Calculated properties

Formula  Space group  Functional  Result
HoCa2SbO6  R3  DFT (r2SCAN)  Sb–O nearest-neighbor distance 1.98 angstrom; Ho–O nearest-neighbor distance 2.18 angstrom; Ca–O nearest-neighbor distance 2.32 angstrom
ZnMg2TeO6  R3  DFT (r2SCAN)  Te–O nearest-neighbor distance 1.91 angstrom; Zn–O nearest-neighbor distance 1.99 angstrom; Mg–O nearest-neighbor distance 2.03 angstrom
KBe2MoF8  R-3  r2SCAN+U  Be–F nearest-neighbor distance 1.47 angstrom; Mo–F nearest-neighbor distance 2.07 angstrom; K–F nearest-neighbor distance 2.84 angstrom
BaCuAs2  Fmm2  DFT (r2SCAN)  As–As nearest-neighbor distance 2.44 angstrom; Cu–As nearest-neighbor distance 2.44 angstrom; Ba–As nearest-neighbor distance 3.30 angstrom
K3Zn2FeF9  C2/m  r2SCAN+U  Zn–F nearest-neighbor distance 2.01 angstrom; Fe–F nearest-neighbor distance 2.05 angstrom; K–F nearest-neighbor distance 2.85 angstrom
PuCa3O6  R-3  DFT (r2SCAN)  Pu–O nearest-neighbor distance 2.06 angstrom; Ca–O nearest-neighbor distance 2.30 angstrom
Tc2LaSi2B  P4/mmm  DFT (r2SCAN)  Tc–B nearest-neighbor distance 2.12 angstrom; Tc–Si nearest-neighbor distance 2.53 angstrom; La–B nearest-neighbor distance 2.70 angstrom
Ti2MnIr  P4/mmm  DFT (r2SCAN)  Ti–Ir nearest-neighbor distance 2.63 angstrom; Ti–Mn nearest-neighbor distance 2.63 angstrom
AlZnCa2  Amm2  DFT (r2SCAN)  Zn–Al nearest-neighbor distance 2.68 angstrom; Ca–Zn nearest-neighbor distance 3.13 angstrom; Ca–Al nearest-neighbor distance 3.16 angstrom
Pr2SiO7C  P-1  DFT (r2SCAN)  C–O nearest-neighbor distance 1.28 angstrom; Si–O nearest-neighbor distance 1.62 angstrom; Pr–O nearest-neighbor distance 2.42 angstrom
MnHgCl4  R-3m  r2SCAN+U+rVV10  Mn–Cl nearest-neighbor distance 2.57 angstrom; Hg–Cl nearest-neighbor distance 2.67 angstrom
AgCo4Sc5  P4/mmm  DFT (r2SCAN)  Sc–Co nearest-neighbor distance 2.68 angstrom; Sc–Ag nearest-neighbor distance 3.00 angstrom
SnIn4HgS8  R3m  DFT (r2SCAN)  In–S nearest-neighbor distance 2.50 angstrom; Hg–S nearest-neighbor distance 2.55 angstrom; Sn–S nearest-neighbor distance 2.73 angstrom
FeNi2AsO6  R3  r2SCAN+U  As–O nearest-neighbor distance 1.81 angstrom; Fe–O nearest-neighbor distance 1.94 angstrom; Ni–O nearest-neighbor distance 2.02 angstrom
AlSc4N3  P6_3/mmc  DFT (r2SCAN)  Sc–N nearest-neighbor distance 2.17 angstrom; Sc–Al nearest-neighbor distance 3.05 angstrom
quadruple perovskite Fe4Cu3GdO12  -  r2SCAN+U  Cu–O nearest-neighbor distance 1.87 angstrom; Fe–O nearest-neighbor distance 1.99 angstrom; Gd–O nearest-neighbor distance 2.59 angstrom